Simulation summary

We ran r2SCAN on InGaCrAlO6 (R3) (↑↑ spin arrangement) and found that its magnetization M is 0.30 Bohr magnetons per atom.
When CdSnAsP (C2) (C2 chemical order, 67% hetero-pairs) is calculated with PBEsol, the calculated E_g is 0.00 eV.
We ran PET-OMat-S (machine-learned potential) on Ni3PdPt4Pb4 (I4mm) ((100)-plane biaxial strain: +1.5%) and found that its strain energy is 1.382 meV/atom and its mean in-plane normal stress in the tension-positive convention is 0.709 GPa.
When BeCu2SnSe4 (Ama2) is calculated with PBEsol (remark: doubtful: it relaxed to a cell whose proportions differ from the given one's by over 8%), the density of electronic states g(E) within roughly 0.4 eV on either side of the Fermi level is 0.328 states/eV per atom and the energy per atom referenced to the I-4 atomic arrangement is 65.73 meV/atom.
When BaCaMnO4 (I4mm) is calculated with r2SCAN+rVV10 (remark: doubtful), the hole eff. mass (directional harmonic avg.) is 1.373 m₀.
We ran MACE-MPA-0 (machine-learned potential) on Ti2PtNiGe2 (R3m) and found that its G_Hill is 56.34 GPa, its Young's modulus E in the Hill approximation is 150.1 GPa, its C11 is 225.4 GPa, its C12 is 111.7 GPa, its C13 is 105.8 GPa and its C33 is 241.1 GPa.
When Si5Ge4Sn (Imm2) is calculated with PET-OMat-S (machine-learned potential), the volume is 23.1 Å^3/atom.
When IrCo6Ni5 (Cmmm) is calculated with PBEsol, the density of electronic states g(E) within roughly 0.4 eV on either side of the Fermi level is 1.226 states/eV per atom, the spin polarization near the Fermi level is -49.19 %, the G_Hill is 122.9 GPa, the Young's modulus E in the Hill approximation is 315.3 GPa, the highest spin magnetic moment among all atomic sites is 1.703 μ_B and the ν_VRH is 0.283.
We ran PBEsol+DMFT on Mn2CoPd9 (P4/mmm) and found that its highest long-lived on-site d-electron moment in the paramagnetic (PM) phase is 4.086 μ_B and its largest instantaneous d-shell moment m_inst is 4.170 μ_B.
When Pb3In4O9 (R32) is calculated with HSE06, the calculated direct band gap is 3.147 eV.
We ran r2SCAN+D3(BJ) on HfMo3S6Te2 (P3m1) and found that its density ρ is 6.174 g/cm^3, its average nearest-neighbor distance ⟨d_NN⟩ is 2.495 Å, its lattice constant a is 3.346 Å, its cell length c is 25.34 Å and its average Hf-site bond length (6 nearest neighbors) is 2.505 Å.
We ran PBEsol on HfNi4S4 (I-42m) and found that its density of electronic states g(E) within roughly 0.2 eV on either side of the Fermi level is 0.813 states/eV per atom.